DFT results

LDA predicts that CdBe4S2Se3 [Imm2] has a mean atomic volume of 17.2 Å3/atom. r2SCAN predicts that LiLaTe₂ [#156] has a mean atomic volume of 34.9 Å3/atom. r²SCAN+D3(BJ) gives HfZrSe₂Te₂ [#164] ((0001) biaxial strain, ε = +0.5%) a mean atomic volume of 28.1 Å3/atom. PET-OMAD-S (machine-learned potential) predicts that Ge3SeTe2 [Immm] has a mean atomic volume of 24.3 Å3/atom. r2SCAN predicts that LiSrZrAu [F-43m] has a mean atomic volume of 23.6 Å3/atom. rVV10 predicts that SnSSe [#156] has a mean atomic volume of 25.3 Å3/atom. r2SCAN gives Sn5Ge4Si [Imm2] a mean atomic volume of 28.4 Å3/atom. LAK predicts that CaY2AlO [P4/mmm] has a mean atomic volume of 21.9 Å3/atom. MACE-MPA-0 (machine-learned potential) predicts that MgScPt [#63] has a mean atomic volume of 18.8 Å3/atom. LDA gives CdZnSi2SbP3 [P1] a mean atomic volume of 21.2 Å3/atom. LDA predicts that NbRhNi [#194] has a mean atomic volume of 13.4 Å3/atom. HSE12 predicts that Ca₃Y [#221] has a mean atomic volume of 40.7 Å3/atom. HISS predicts that Mo2WRu3Ni6 [C2/m] (-1.2% biaxial strain in the (001) plane) has a mean atomic volume of 11.9 Å3/atom. vdW-DF-cx gives Ti₄Cu [#87] a mean atomic volume of 15.6 Å3/atom. vdW-DF2 gives HfZrNi₄Cu₆ [#71] a mean atomic volume of 14.5 Å3/atom. MACE-MPA-0 (machine-learned potential) predicts that InAl₂CNO [#166] has a mean atomic volume of 12.0 Å3/atom.